compound & symmetry & method & PBEsol energy gap between non-f states at the valency found in the Hubbard-I limit [eV] \\
\hline
PrBi$_7$Zr$_6$O$_{24}$ & P1 & DFT (PBEsol) & 2.9 \\